Computed values

r2SCAN meta-GGA run on monoclinic LaScMn2Si2C (Cm) finished: closest Mn–C contact distance = 1.90 angstrom, closest Mn–Si contact distance = 2.41 angstrom, closest Sc–C contact distance = 2.45 angstrom, shortest Si–Si bond length = 2.46 angstrom, closest La–C contact distance = 2.72 angstrom
r²SCAN+U run on monoclinic TlAgPuCl5 (C2/c) finished: average Bader volume of Tl = 33.5 Å³, average Bader volume of Ag = 24.1 Å³, average Bader volume of Pu = 20.6 Å³, average Bader volume of Cl = 33.4 Å³
r²SCAN+rVV10 run on triclinic C8H24Cl2CuN4O8 (P-1) finished: net magnetic moment μ = 0.02 μ_B/atom
r²SCAN+rVV10 run on monoclinic ordered Mg0.5Cd0.5Se (Pc) finished: number of electrons in occupied 4d states per Cd atom = 10, mean energy of the filled cadmium 4d states measured from the valence band edge = -7.75 eV, number of electrons in occupied 4p states per Se atom = 5.3, mean energy of the filled selenium 4p states measured from the valence band edge = -1.84 eV
r2SCAN meta-GGA run on monoclinic CaY3Zr2N6 (C2/m) finished: interband ε2 at 3 eV = 4.3, interband ε2 at 5 eV = 4.6
r2SCAN meta-GGA run on Ba2Au3Ga4Al (P-4m2) finished: enthalpy of formation = -0.58 eV/atom
r²SCAN+U run on triclinic Li2GaVO4 (P-1) finished: mean net atomic charge of Li from Bader analysis = 0.90 e, mean net atomic charge of Ga from Bader analysis = 1.95 e, mean net atomic charge of V from Bader analysis = 1.91 e, mean net atomic charge of O from Bader analysis = -1.42 e
r2SCAN meta-GGA run on orthorhombic MgIn (Pmma) finished: interband ε2 at 0.5 eV = 132, interband ε2 at 0.75 eV = 79, interband ε2 at 1 eV = 42, interband ε2 at 1.25 eV = 20, interband ε2 at 1.5 eV = 21, interband ε2 at 2 eV = 22
r2SCAN meta-GGA run on hexagonal YAuAl (P-62m) finished: real part of the dielectric constant at a wavelength of 633 nm = -2.0, imaginary permittivity ε″ at 633 nm = 19
r2SCAN meta-GGA run on orthorhombic La5In2Ge (Pbam) finished: number of electrons in occupied 5d states per La atom = 2.1, band center ε_5d − EF of occupied La states = -1.46 eV, number of electrons in occupied 4f states per La atom = 0.1, band center ε_4f − EF of occupied La states = -0.95 eV, number of electrons in occupied 5s states per In atom = 1.2, band center ε_5s − EF of occupied In states = -5.19 eV
r²SCAN with spin–orbit coupling run on triclinic C12H16Cl4N2O6Pd (P-1) finished: hole-band spin splitting = 0.00 meV, spin-splitting parameter α of the valence band = 0.00 eV Å, spin splitting of the conduction band = 0.00 meV, spin-splitting coefficient α for conduction electrons = 0.00 eV Å
r²SCAN+rVV10 run on rhombohedral Ba3UVS6 (R-3c) finished: electron effective mass m* = 2.60 mₑ
r²SCAN+U run on monoclinic (NH4)2NaVF6 (C2/m) finished: enthalpy of formation = -1.70 eV/atom
r²SCAN+rVV10 shifted to the HSE06 gap run on monoclinic SnGeS3 (P2_1/c) finished: refractive index (589 nm, nearly ⊥ bc plane) = 2.87, principal refractive index at 589 nm (axis inclined 8° to c) = 2.97, refractive index along the b axis at 589 nm = 3.05
r²SCAN+rVV10 run on hexagonal Rb4Au6S5 (P-62c) finished: E above hull = 0.0 meV/atom, cohesive energy per atom = 3.49 eV/atom, calculated density = 6.70 g cm⁻³, formation energy with SOC = -0.700 eV/atom
r²SCAN shifted to the HSE06 gap run on Ge-III finished: n∞ = 4.89, optical permittivity ε_opt = 23.9, refractive index at 589 nm = 6.48, long-wavelength birefringence = 0.469, birefringence value (Δn) at λ = 589 nm = 0.774, photon energy hν at the 1 per micron onset of direct absorption = 0.99 eV; vs measured: Ge (Fd-3m): refractive index 4.02 (at 400 nm), electronic permittivity 16 (square of refractive index)
r²SCAN+U run on monoclinic Na2MnFeO4 (P2/m) finished: E above hull = 25 meV/atom, calculated density = 4.33 g cm⁻³
r²SCAN shifted to the HSE06 gap run on rhombohedral NaLi2MnH6 (R3) finished: n∞ = 1.88, optical permittivity ε_opt = 3.54, refractive index at 589 nm = 1.97, long-wavelength birefringence = 0.082, birefringence value (Δn) at λ = 589 nm = 0.142, Abbe number = 7.5
r2SCAN meta-GGA run on HgZnS2 (P3m1) finished: hole effective mass in the ab plane = 0.92 mₑ, c-axis hole mass mh,c = 1.8 mₑ
r²SCAN+rVV10 run on monoclinic La4BBrCl4 (C2/m) finished: closest La–B contact distance = 2.68 angstrom, closest La–Cl contact distance = 2.89 angstrom, closest La–Br contact distance = 3.16 angstrom
r²SCAN with spin–orbit coupling run on monoclinic K2Ag2CaCl6 (C2/m) finished: hole-band spin splitting = 0.00 meV, spin-splitting parameter α of the valence band = 0.00 eV Å, spin splitting of the conduction band = 0.00 meV, spin-splitting coefficient α for conduction electrons = 0.00 eV Å
r²SCAN+rVV10 run on monoclinic C8H6N4O2 (P2_1/c) finished: closest H–O contact distance = 1.01 angstrom, closest C–H contact distance = 1.08 angstrom, closest C–O contact distance = 1.22 angstrom, shortest N–N bond length = 1.28 angstrom, closest C–N contact distance = 1.32 angstrom, shortest C–C bond length = 1.39 angstrom
r²SCAN+U run on orthorhombic Cs2FeO4 (Pnma) finished: ratio of bulk modulus to shear modulus = 2.11, longitudinal elastic wave velocity (vl) = 3.12 km s⁻¹, transverse sound velocity = 1.68 km s⁻¹, average elastic wave velocity vm = 1.88 km s⁻¹, Debye temperature θD = 203 K, minimum lattice thermal conductivity = 0.47 W/mK
HSE06 hybrid DFT run on monoclinic BaMnFeF7 (P2_1/c) finished: calculated energy gap = 2.86 eV
r²SCAN+rVV10 run on C11H12N2O2 (P-1) finished: electron DOS effective mass = 6.1 mₑ, effective density of states in the conduction band at 300 K = 3.7e+20 cm⁻³, spacing of the two lowest CBs = 0.11 eV, hole effective mass mp* = 4.7 mₑ, hole DOS mass mdh = 7.8 mₑ, effective density of states for holes at T = 300 K = 5.5e+20 cm⁻³
r²SCAN+rVV10 run on LiSbOS (Pca21) finished: principal EFG component Vzz at the S site = -13.0 ×10²¹ V/m², EFG asymmetry (S) = 0.42, magnitude of the S quadrupole coupling constant = 21.8 MHz, maximum sulfur nuclear quadrupole resonance (NQR) frequency = 11.2 MHz
r2SCAN meta-GGA run on tetragonal Ti2NiPdCu2Al2 (P-4m2) finished: interband ε2 at 3 eV = 12, interband ε2 at 5 eV = 11
r²SCAN+U run on AgFeF4 (Pmna) finished: AFM ordering temperature (TN) = 112 K, TMF = 277 K, paramagnetic Curie temperature θp = -289 K, bandwidth of the spin-wave dispersion = 28 meV, maximum spin wave speed c_max = 12 km s⁻¹
r2SCAN meta-GGA run on orthorhombic PdSn4 (Ccce) finished: reflectance at a wavelength of 450 nm = 72 %, reflectance at a wavelength of 550 nm = 72 %, reflectance at a wavelength of 633 nm = 71 %, reflectance at a wavelength of 650 nm = 70 %
r2SCAN meta-GGA run on cubic Mg3ZrIr4 (Im-3m) finished: reflectance at a wavelength of 450 nm = 53 %, reflectance at a wavelength of 550 nm = 55 %, reflectance at a wavelength of 633 nm = 51 %, reflectance at a wavelength of 650 nm = 50 %
r2SCAN meta-GGA run on tetragonal TaRhPd2 (P4/mmm) finished: absorption cross section per particle volume (C_abs/V) for a small sphere immersed in water, 400 to 700 nm = 6.5 μm²/μm³, absorption cross section per particle volume (C_abs/V) for a small sphere immersed in water, 700 to 1350 nm = 1.8 μm²/μm³
r2SCAN meta-GGA run on monoclinic MgNb2Co3Sb3 (Cc) finished: mean net atomic charge of Mg from Bader analysis = 1.61 e, mean net atomic charge of Nb from Bader analysis = 1.17 e, mean net atomic charge of Co from Bader analysis = -0.83 e, mean net atomic charge of Sb from Bader analysis = -0.48 e